First-principles data

Q: What does DFT-HSE06 give for the (010) surface of HgZn2Te3 [Cc] (13.2 Å film)?
A: The avg. NN distance r_NN is 2.657 Å, the vertical distance between the film's topmost and bottommost nuclei is 11.46 Å and the smallest interatomic separation is 2.593 Å.

Task: estimate the DFT-HSE06 result for the (11-20) surface of GaB3N3P [P3m1] (7.2 Å film).
Answer: avg. NN distance r_NN 1.588 Å, vertical distance between the film's topmost and bottommost nuclei 6.567 Å and smallest interatomic separation 1.412 Å

Q: What does DFT-PBEsol give for the (010) surface plane of lead copper fluoride (PbCuF4) [C2/m] (11.5 Å film)?
A: The avg. NN distance r_NN is 1.985 Å, the vertical distance between the film's topmost and bottommost nuclei is 10.47 Å and the smallest interatomic separation is 1.862 Å.

Q: What does DFT-r2SCAN give for Ca2N2S (010) [C2/c] (5.8 Å film)?
A: The avg. NN distance r_NN is 1.993 Å, the vertical distance between the film's topmost and bottommost nuclei is 4.857 Å and the smallest interatomic separation is 1.180 Å.

Q: What does DFT-HSE06 give for B4P3As (11-20) [P3m1] (8.1 Å film)?
A: The avg. NN distance r_NN is 1.922 Å, the vertical distance between the film's topmost and bottommost nuclei is 6.962 Å and the smallest interatomic separation is 1.856 Å.

Task: estimate the DFT-r2SCAN result for MoSi2-type Al2Os (110) (8.9 Å film).
Answer: avg. NN distance r_NN 2.563 Å, vertical distance between the film's topmost and bottommost nuclei 6.779 Å and smallest interatomic separation 2.523 Å

Task: estimate the DFT-PBEsol result for a film, in (10-10) orientation, of Ba-Ca compound Ba5Ca (about 13 Å thick ({11-20} on the underlying hexagonal axes), with La for the outermost Ba).
Answer: avg. NN distance r_NN 3.479 Å, vertical distance between the top and bottom atoms 9.229 Å and distance from a substituted site to the nearest host atom in the film 3.415 Å

Task: estimate the DFT-PBEsol result for the (10-10) surface plane of gold tin antimonide (AuSn2Sb) [R-3m] (7.3 Å film).
Answer: avg. NN distance r_NN 2.785 Å, vertical distance between the film's topmost and bottommost nuclei 8.242 Å and smallest interatomic separation 2.728 Å